DFT results

According to PBEsol+SOC, orthorhombic PtFeO$_{3}$ (space group Cmmm) has a magnetic moment per atom of 0.60 Bohr magnetons per atom.
According to MS-PBEl, tetragonal MnMoCaP$_{2}$ (space group I$\bar{4}$m2) (at the lattice parameters of CaCrMnP$_{2}$) has a magnetic moment per atom of 0.55 Bohr magnetons per atom.
According to DFT (r2SCAN), rhombohedral CuPtCo$_{3}$ (space group R3m) has a magnetic moment per atom of 1.15 Bohr magnetons per atom.
According to DFT (r2SCAN), cubic Ir$_{2}$FeIn (space group Pm$\bar{3}$m) has a magnetic moment per atom of 1.13 Bohr magnetons per atom.